Calculated properties

Compound, Symmetry, Case, Method, Remark, Result, measured
NiAs-type nickel(II) telluride, No. 194, -, DFT-PBEsol, -, "near-Fermi-level density of states (DOS, window half-width ≈ 0.4 eV) 0.624 states/eV per atom; modulus of rigidity (Hill average) 37.28 GPa; Hill Young's modulus EH 101.3 GPa; C11 179.6 GPa; C12 102.4 GPa; C13 82.80 GPa", -
kyanite (Al₂SiO₅), -, "iridium incorporated on the aluminum sublattice (IrAl) (site 1 of 4), 1/8 substitution", DFT-r2SCAN, -, calculated widest band gap in the vicinity of the Fermi level 3.118 eV; calculated gap between the highest occupied and lowest unoccupied levels 3.118 eV, "undoped Al2SiO5 (kyanite, P-1): band gap 9.4 eV (300 K, normal-incidence specular reflectance)"
(101̄0) Pd₃AgCu₂ surface, No. 164, 7.1 Å thick, DFT-HSE06, -, "near-Fermi-level density of states (DOS, window half-width ≈ 0.2 eV) 0.377 states/eV per atom", -
(010) SrMg₂O₃ surface, No. 71, 6.2 Å thick, HISS+SOC, doubtful: it includes the strain energy of another functional's geometry, surface formation energy 1.09 J/m^2, -